Simulation summary

We ran r2SCAN+D3(BJ)-ATM on VTaO₄ (I4₁md, tetragonal) and found that its highest spin moment of any atom is 1.622 μ_B.

We ran CAM-B3LYP on Pt-site Fe in ZrPtS₃Te (P3m1, trigonal) (1 in every 4 substituted) (remark: doubtful: the moment doesn't fit the electron count, so bands are partly filled on this k-mesh) and found that its theoretical largest eigenvalue gap in the neighborhood of the Fermi level is 0.215 eV, its theoretical energy gap between occupied and unoccupied states is 0.000 eV, its net spin magnetic moment per cell is 2.5 μ_B and its highest spin moment of any atom is 2.837 μ_B.

We ran DFT (PBEsol) on RuPt₈ (I4/mmm, tetragonal) and found that its mean density of states in a window of roughly ±0.4 eV centred on EF is 1.501 states/eV per atom.

When Mg₃NiPd₂Ga₃ (P6̄2m, hexagonal) is calculated with WC (remark: doubtful), the mean density of states in a window of roughly ±0.4 eV centred on EF is 0.395 states/eV per atom.

We ran HSE03 on ordered K₂.₅Li₀.₅As (R3̄m, rhombohedral) and found that its theoretical band-gap energy is 0.9 eV.

When K₂PtI₃Br (Amm2, orthorhombic) is calculated with DFT (PBEsol) (remark: doubtful), the harmonic average of the effective mass of holes over crystal directions is 2.174 m0.

When a 2D sheet of Bi₂In₃SbTe₉ is calculated with HISS (remark: doubtful), the electron affinity (EA) is 5.0 eV.

When a neutral Ti vacancy defect in Ti₃IrRhIn₃ (P6̄, hexagonal) (24-atom supercell, elemental reference states) is calculated with DFT-LDA (remark: doubtful: it includes the strain energy of another functional's geometry), the defect formation energy is 2.8 eV.

We ran rSCAN on a neutral Si vacancy defect (next to 2 Mo, 6 Si, 2 Ta and 2 Ti) in TiMo₂TaSi₄ (Pmm2, orthorhombic) (32-atom simulation cell) and found that its mean density of states in a window of roughly ±0.4 eV centred on EF is 0.502 states/eV per atom.

When a neutral W vacancy defect (14-fold site) in V₄W₃ (I4/mmm, tetragonal) (35-atom simulation cell) is calculated with r2SCAN+SOC, the mean density of states in a window of roughly ±0.4 eV centred on EF is 1.073 states/eV per atom.

When ZrPdGe (P21/m) is calculated with DFT (PBEsol), the elastic Debye temperature θD is 400.3 K.

When ScZrIrAg (F4̄3m, cubic) is calculated with DFT (PBEsol), the mean density of states in a window of roughly ±0.4 eV centred on EF is 0.753 states/eV per atom.